Computed values

transition-state theory on rev-vdW-DF2//r2SCAN+rVV10 predicts that H2 adsorbed on TiN(111), with a full layer of O in the places of the next N, and H on one O in three, carrying the product of O-H* + Mo(NMe2)4 → O-Mo(NMe2)3* + HNMe2 (0.93 nm² cell) (remark: not checked against measurements; the precursor's own reaction is doubtful) has an Arrhenius activation energy of molecular desorption at 250 °C of 0.03 eV, a log10 of the rate coefficient for molecular desorption in s⁻¹ at 150 °C of 12.7, a log10 of the rate coefficient for molecular desorption in s⁻¹ at 250 °C of 12.8, a log10 of the rate coefficient for molecular desorption in s⁻¹ at 350 °C of 12.9 and a log10 of the rate coefficient for molecular desorption in s⁻¹ at 450 °C of 12.9.
transition-state theory on rev-vdW-DF2//r2SCAN+rVV10 gives MoF6 adsorbed on bare Ru(10-10) (0.92 nm² cell) (remark: this method missed its lab check on desorption; its electronic state is in doubt; r2SCAN+rVV10's magnetism here may be an artefact) an Arrhenius activation energy of molecular desorption at 250 °C of 2.66 eV, a log10 of the rate coefficient for molecular desorption in s⁻¹ at 150 °C of -14.1, a log10 of the rate coefficient for molecular desorption in s⁻¹ at 250 °C of -8.0, a log10 of the rate coefficient for molecular desorption in s⁻¹ at 350 °C of -3.9 and a log10 of the rate coefficient for molecular desorption in s⁻¹ at 450 °C of -1.0.
transition-state theory on optB88-vdW//r2SCAN+rVV10 predicts that RuO4 adsorbed on a full inhibitor layer of (dimethylamino)dimethyl(octyl)silane (bound by SiMe2(nOct)(NMe2) + H* → SiC10H23* + C2H7N; 2.8 per nm²) on amorphous SiO2 surface bearing 4.1 OH groups per nm² (simulation cell cross-section 1.45 nm²) (remark: not checked against measurements; one patch of a glass that a learned potential made; the slab has a lower form; with estimated vibrations) has an Arrhenius activation energy of molecular desorption at 250 °C of 0.57 eV, a log10 of the rate coefficient for molecular desorption in s⁻¹ at 150 °C of 8.6, a log10 of the rate coefficient for molecular desorption in s⁻¹ at 250 °C of 9.9 and a log10 of the rate coefficient for molecular desorption in s⁻¹ at 350 °C of 10.8.
transition-state theory on r2SCAN+rVV10 predicts that bis(ethylcyclopentadienyl)ruthenium adsorbed on GaN(0001), with OH on three in four of the top Ga atoms and H2O on the rest (1.05 nm² cell) (remark: not checked against measurements; the polar slab has an unscreened field; the slab has a lower form) has an Arrhenius activation energy of molecular desorption at 250 °C of 0.72 eV, a log10 A (s⁻¹), molecular desorption, 250 °C of 17.6, a log10 of the rate coefficient for molecular desorption in s⁻¹ at 150 °C of 9.0, a log10 of the rate coefficient for molecular desorption in s⁻¹ at 250 °C of 10.6, a log10 of the rate coefficient for molecular desorption in s⁻¹ at 350 °C of 11.7 and a log10 of the rate coefficient for molecular desorption in s⁻¹ at 450 °C of 12.5.
transition-state theory on rev-vdW-DF2//r2SCAN+rVV10 gives tricarbonyl(trimethylenemethane)ruthenium adsorbed on a full inhibitor layer of pyridine (bound by pyridine → C5H4N* + H*; 2.0 per nm²), less one molecule per cell, on Mo native oxide, modeled as a-MoO3 with 4.1 OH/nm² (simulation cell cross-section 1.46 nm²) (remark: not checked against measurements; one patch of a glass that a learned potential made; with estimated vibrations) an Arrhenius activation energy of molecular desorption at 250 °C of 0.55 eV, a log10 of the rate coefficient for molecular desorption in s⁻¹ at 150 °C of 11.0 and a log10 of the rate coefficient for molecular desorption in s⁻¹ at 250 °C of 12.3.
transition-state theory on r2SCAN+rVV10 predicts that (tert-butylimido)tris(dimethylamido)tantalum adsorbed on a full inhibitor layer of aniline (bound by aniline → C6H6N* + ½ H2; 2.6 per nm²) on bare Mo(110) (1.54 nm² cell) (remark: not checked against measurements; with estimated vibrations) has an Arrhenius activation energy of molecular desorption at 250 °C of 0.83 eV, a log10 A (s⁻¹), molecular desorption, 250 °C of 19.8, a log10 of the rate coefficient for molecular desorption in s⁻¹ at 150 °C of 9.8, a log10 of the rate coefficient for molecular desorption in s⁻¹ at 250 °C of 11.7 and a log10 of the rate coefficient for molecular desorption in s⁻¹ at 350 °C of 13.0.
transition-state theory on r2SCAN+rVV10 predicts that trimethylgallium adsorbed on a full inhibitor layer of (dimethylamino)trimethylsilane (bound by SiMe3(NMe2) + H* → SiC3H9* + C2H7N; 2.5 per nm²), less one molecule per cell, on amorphous HfO2 surface bearing 6.7 OH groups per nm² (simulation cell cross-section 1.19 nm²) (remark: not checked against measurements; one patch of a glass that a learned potential made; with estimated vibrations) has an Arrhenius activation energy of molecular desorption at 250 °C of 1.08 eV, a log10 A (s⁻¹), molecular desorption, 250 °C of 19.6, a log10 of the rate coefficient for molecular desorption in s⁻¹ at 150 °C of 6.8, a log10 of the rate coefficient for molecular desorption in s⁻¹ at 250 °C of 9.2 and a log10 of the rate coefficient for molecular desorption in s⁻¹ at 350 °C of 10.9.
transition-state theory on HSE06-D3(BJ)//r2SCAN+rVV10 predicts that H2 adsorbed on amorphous Ta2O5 surface of 4.7 OH/nm² carrying the O-MoO2Br* product of the MoO2Br2 step O-H* + MoO2Br2 → O-MoO2Br* + HBr (simulation cell cross-section 1.27 nm²) (remark: not checked against measurements; one patch of a glass that a learned potential made; the precursor's own reaction is doubtful; the reference surface relaxed to a lower form; the slab has a lower form) has an Arrhenius activation energy of molecular desorption at 250 °C of 0.04 eV, a log10 of the rate coefficient for molecular desorption in s⁻¹ at 150 °C of 11.9, a log10 of the rate coefficient for molecular desorption in s⁻¹ at 250 °C of 12.0, a log10 of the rate coefficient for molecular desorption in s⁻¹ at 350 °C of 12.1 and a log10 of the rate coefficient for molecular desorption in s⁻¹ at 450 °C of 12.1.
transition-state theory on r2SCAN+rVV10 predicts that H2O adsorbed on a full inhibitor layer of trimethoxy(propyl)silane (bound by Si(nPr)(OMe)3 → SiC6H15O3* + ½ H2; 1.8 per nm²) on clean Pt(111) surface (simulation cell cross-section 1.67 nm²) (remark: this method missed its lab check on layers' densities and losses) has an Arrhenius activation energy of molecular desorption at 250 °C of 0.51 eV, a log10 A (s⁻¹), molecular desorption, 250 °C of 15.7, a log10 of the rate coefficient for molecular desorption in s⁻¹ at 150 °C of 9.6, a log10 of the rate coefficient for molecular desorption in s⁻¹ at 250 °C of 10.8, a log10 of the rate coefficient for molecular desorption in s⁻¹ at 350 °C of 11.5 and a log10 of the rate coefficient for molecular desorption in s⁻¹ at 450 °C of 12.1.
transition-state theory on r2SCAN+rVV10 predicts that H2O adsorbed on a full inhibitor layer of (dimethylamino)trimethylsilane (bound by SiMe3(NMe2) + H* → SiC3H9* + C2H7N; 2.5 per nm²) on model ruthenium native oxide, disordered RuO2 on Ru(0001), OH density 3.8 per nm² (simulation cell cross-section 1.57 nm²) (remark: this method missed its lab check on layers' densities and losses; one patch of a glass that a learned potential made) has an Arrhenius activation energy of molecular desorption at 250 °C of 0.87 eV, a log10 A (s⁻¹), molecular desorption, 250 °C of 17.2, a log10 of the rate coefficient for molecular desorption in s⁻¹ at 150 °C of 6.8, a log10 of the rate coefficient for molecular desorption in s⁻¹ at 250 °C of 8.8, a log10 of the rate coefficient for molecular desorption in s⁻¹ at 350 °C of 10.1 and a log10 of the rate coefficient for molecular desorption in s⁻¹ at 450 °C of 11.1.
transition-state theory on rev-vdW-DF2//r2SCAN+rVV10 gives MoO2Cl2 adsorbed on a full inhibitor layer of butanethiol (bound by BuSH → C4H9S* + ½ H2; 7.0 per nm²), less one molecule per cell, on clean Rh(111) surface (simulation cell cross-section 0.99 nm²) (remark: not checked against measurements; its electronic state is in doubt; r2SCAN+rVV10's magnetism here may be an artefact; the reference layer relaxed to a lower form; with estimated vibrations) an Arrhenius activation energy of molecular desorption at 400 °C of 0.47 eV, a log10 of the rate coefficient for molecular desorption in s⁻¹ at 250 °C of 11.8 and a log10 of the rate coefficient for molecular desorption in s⁻¹ at 400 °C of 12.9.
transition-state theory on r2SCAN+rVV10 predicts that H2O adsorbed on a full inhibitor layer of ethanethiol (bound by EtSH → C2H5S* + ½ H2; 6.1 per nm²) on clean W(110) surface (simulation cell cross-section 1.48 nm²) (remark: this method missed its lab check on layers' densities and losses) has an Arrhenius activation energy of molecular desorption at 250 °C of 0.01 eV, a log10 A (s⁻¹), molecular desorption, 250 °C of 12.6, a log10 of the rate coefficient for molecular desorption in s⁻¹ at 150 °C of 12.4, a log10 of the rate coefficient for molecular desorption in s⁻¹ at 250 °C of 12.5, a log10 of the rate coefficient for molecular desorption in s⁻¹ at 350 °C of 12.5 and a log10 of the rate coefficient for molecular desorption in s⁻¹ at 450 °C of 12.5.
transition-state theory on optB88-vdW//r2SCAN+rVV10 predicts that WCl5 adsorbed on a full inhibitor layer of acetylacetone (enol) (bound by Hacac + OH* → C5H7O2* + H2O; 3.6 per nm²), less one molecule per cell, on amorphous Al2O3 surface bearing 7.2 OH groups per nm² (simulation cell cross-section 1.11 nm²) (remark: not checked against measurements; one patch of a glass that a learned potential made; the slab has a lower form; with estimated vibrations) has an Arrhenius activation energy of molecular desorption at 400 °C of 1.26 eV, a log10 of the rate coefficient for molecular desorption in s⁻¹ at 250 °C of 5.6, a log10 of the rate coefficient for molecular desorption in s⁻¹ at 400 °C of 8.4 and a log10 of the rate coefficient for molecular desorption in s⁻¹ at 550 °C of 10.1.
transition-state theory on ωB97M-V//r2SCAN+rVV10 gives tetrakis(dimethylamido)hafnium adsorbed on a full inhibitor layer of pinacolborane (bound by HBpin + H* → BC6H12O2* + H2; 1.7 per nm²), less one molecule per cell, on amorphous Si3N4 with 4.3 NH2 and 4.3 NH per nm² (1.16 nm² cell) (remark: not checked against measurements; crowded by its periodic images; one patch of a glass that a learned potential made; the slab has a lower form; with estimated vibrations) an Arrhenius activation energy of molecular desorption at 250 °C of 1.49 eV, a log10 of the rate coefficient for molecular desorption in s⁻¹ at 150 °C of 7.0, a log10 of the rate coefficient for molecular desorption in s⁻¹ at 250 °C of 10.4 and a log10 of the rate coefficient for molecular desorption in s⁻¹ at 350 °C of 12.7.
transition-state theory on r2SCAN+rVV10 predicts that (cyclopentadienyl)tris(dimethylamido)hafnium adsorbed on Co native oxide surface model: wurtzite CoO(0001), 5.7 OH/nm², all bridging (simulation cell cross-section 1.40 nm²) (remark: not checked against measurements; includes a rearrangement of the surface) has an Arrhenius activation energy of molecular desorption at 250 °C of 1.76 eV, a log10 A (s⁻¹), molecular desorption, 250 °C of 23.4, a log10 of the rate coefficient for molecular desorption in s⁻¹ at 150 °C of 2.4, a log10 of the rate coefficient for molecular desorption in s⁻¹ at 250 °C of 6.4, a log10 of the rate coefficient for molecular desorption in s⁻¹ at 350 °C of 9.1 and a log10 of the rate coefficient for molecular desorption in s⁻¹ at 450 °C of 11.1.
transition-state theory on r2SCAN+rVV10 predicts that MoCl5 adsorbed on a full inhibitor layer of acetic acid (bound by AcOH + OH* → C2H3O2* + H2O; 3.4 per nm²) on amorphous WO3 with an OH density of 4.1 nm⁻², as a model of native W oxide (simulation cell cross-section 1.46 nm²) (remark: not checked against measurements; one patch of a glass that a learned potential made; with estimated vibrations) has an Arrhenius activation energy of molecular desorption at 400 °C of 1.01 eV, a log10 A (s⁻¹), molecular desorption, 400 °C of 18.2, a log10 of the rate coefficient for molecular desorption in s⁻¹ at 250 °C of 8.5, a log10 of the rate coefficient for molecular desorption in s⁻¹ at 400 °C of 10.6 and a log10 of the rate coefficient for molecular desorption in s⁻¹ at 550 °C of 12.0.